{"compound": "orthorhombic B₁₀N₈AsP", "space_group": "C222", "method": "GFN1-xTB (tight binding)", "volume [Å³ per atom]": 7.1}
{"compound": "orthorhombic Mg₂PbSe₂Te", "space_group": "Immm", "system": "uniaxial strain ∥ [001]: +2.25%", "method": "HSE06 hybrid DFT", "volume [Å³ per atom]": 26.0}
{"compound": "AuAsS4", "space_group": "C2/c", "method": "DFT (PBEsol)", "volume [Å³ per atom]": 23.5}
{"compound": "orthorhombic SnMgS₂", "space_group": "Pmmm", "method": "r2SCAN meta-GGA", "volume [Å³ per atom]": 21.3}